Formula & Symmetry & Method & Remark & Formation energy from the elements [eV/atom] \\
\hline
Zn$_4$HfSiO$_8$ & I$\bar{4}$ & LDA & - & -2.39 \\
ordered MgGe$_{0.5}$Si$_{0.5}$O$_3$ & Cc & r²SCAN & doubtful: it includes the strain energy of another functional's geometry & -2.74 \\
Ba3HfZr2O9 & Cmmm & SevenNet-0 (machine-learned potential) & - & -3.32 \\
TaMoS$_3$Se & P3m1 & PBE+D3(BJ) & - & -0.97 \\
LaAgLi & P$\bar{6}$m2 & LDA & doubtful: it includes the strain energy of another functional's geometry & -0.09 \\
ordered AlP$_{0.875}$As$_{0.125}$ & R3m & LDA & - & -0.62 \\
AuSbTeSe & R3m & LAK & doubtful: it includes the strain energy of another functional's geometry & 0.04 \\
AgCu$_7$O$_4$ & C2/m & PBE & - & -0.34 \\
Zr$_3$Ge$_2$SiN$_8$ & Pm & AM05 & - & -0.95 \\
LaHfNO2 & I212121 & optB88-vdW & doubtful: it includes the strain energy of another functional's geometry & -3.18 \\
ordered Mg$_{0.6}$Zn$_{0.4}$S & Immm & rSCAN & doubtful: it includes the strain energy of another functional's geometry & -1.27 \\
MoSSe & P-6m2 & optB88-vdW & - & -0.84 \\
W$_3$NbSe$_3$Te$_5$ & Pm & PBE+D3(BJ) & - & -0.31 \\
Au2AgSn & P-6m2 & PBE & - & -0.03 \\
Zr$_2$SnHfO$_8$ & I$\bar{4}$2m & r²SCAN & - & -3.23 \\
GeSiN$_2$O & Cc & LDA & - & -1.42 \\
As$_4$NI & P3m1 & rev-vdW-DF2 & - & 0.27 \\
PtPd3GeSi3 & Pm & PBE & doubtful: it includes the strain energy of another functional's geometry & -0.53 \\
Li$_2$MnOF$_3$ & C2/m & PBE+U & - & -2.82 \\
Zr$_4$CN$_3$ & Pmmm & MACE-MPA-0 (machine-learned potential) & - & -1.58 \\
HfWTi$_2$O$_8$ & Pm & PBEsol & - & -2.91 \\
ordered W$_{0.5}$Mo$_{0.5}$Se$_3$ & Pmma & PBE & - & 0.10 \\
Mo$_2$HfCN$_2$ & I4/mmm & PBEsol & - & -0.59 \\
LuOBiS$_2$ & P4/nmm & PBE+D3(BJ) & - & -1.77 \\
YScInN$_3$ & I4mm & PET-OMAD-S (machine-learned potential) & - & -1.21 \\
Zr4H5 & P-42m & PET-OMat-S (machine-learned potential) & - & -0.49 \\
Ta3Pt3Ge2Si & P-6 & r²SCAN & doubtful: it includes the strain energy of another functional's geometry & -0.50 \\
ordered Cs$_{0.5}$K$_{0.5}$PbCl$_3$ & P4/mmm & PBE & doubtful: it includes the strain energy of another functional's geometry & -1.52 \\
YReSi & P4/nmm & RPBE & doubtful: it includes the strain energy of another functional's geometry & -0.45 \\
Rh$_3$Pt & Imm2 & PBE & doubtful: it includes the strain energy of another functional's geometry & 0.06 \\
Na2CsScF6 & I4/m & PBEsol & - & -3.12 \\
CoPtPd$_2$Si$_4$ & Pm & PBEsol & - & -0.67 \\